DFT results

Task: estimate the PBEsol result for Al3InO6 (space group Pc).
Answer: average distance from In to its 6 nearest neighbors 2.199 Å and average distance from Al to its 6 nearest neighbors 1.942 Å

Q: What does SevenNet-0 (machine-learned potential) give for LuBiAl2O6 (space group R3)?
A: The polycrystalline shear wave velocity is 3.223 km/s and the θ_D from the mean sound velocity is 482.4 K.

Task: estimate the HSE06 result for monoclinic scandium aluminum indium nitride (Sc6AlInN8) (space group P2).
Answer: computed energy band gap 1.83 eV

Task: estimate the r2SCAN+rVV10 result for a (110)-oriented zincblende SiGe surface (space group F-43m) (H-passivated thin film, t = 3.9 Å).
Answer: computed minimum vertical band gap 2.413 eV

Q: What does PBEsol give for the point defect Ni_Co (site 4 of 4) in rhombohedral Co8GeSi7 (space group R3) (1/16 substitution)?
A: The unit-cell parameter a is 6.233 Å, the lattice parameter c is 15.33 Å, the average distance from the impurity site to the 13 nearest atoms is 2.531 Å and the per-atom volume change ΔV/V_0 is 0.262 %.

Q: What does PBE+D3(BJ) give for an atomically thin sheet of orthorhombic niobium tungsten sulfide (NbWS4) (space group Pmmn) (1 ML)?
A: The density of electronic states g(E) within roughly 0.2 eV on either side of the Fermi level is 0.457 states/eV per atom.

Task: estimate the PBE+D3(BJ) result for the neutral point defect V_Ta in hexagonal tantalum tungsten selenide (TaWSe4) (space group P-6m2) (24-atom cell, chemical potentials of the pure elements).
Answer: energy of formation 3.96 eV

Task: estimate the MACE-MPA-0 (machine-learned potential) result for cubic Ga4SbP3 (space group P-43m).
Answer: formation energy referenced to the F-43m phases of GaP and GaSb 53.11 meV per atom

Task: estimate the HSE06@PBE result for the point defect Bi_Hf in tetragonal HZO (HfZrO4) (space group P-4m2) (dopant: Bi, 25%).
Answer: computed largest eigenvalue gap in the neighborhood of the Fermi level 3.989 eV, computed occupied-unoccupied gap 0.716 eV, net μ_spin per cell 1 μ_B and maximum atom-resolved spin moment 0.176 μ_B

Task: estimate the PBE+D3(BJ) result for BiSb3STeSe4 (space group Cm).
Answer: computed energy band gap 0.29 eV

Task: estimate the SevenNet-0 (machine-learned potential) result for orthorhombic SnInO3I (space group Pmmm).
Answer: cell volume per atom 17.8 Å³/atom

Task: estimate the PBE result for N substituting for O (site 3 of 4) in Mg7ZnO8 (space group Cmmm) (1 in 16).
Answer: net μ_spin per cell 1 μ_B and maximum atom-resolved spin moment 0.654 μ_B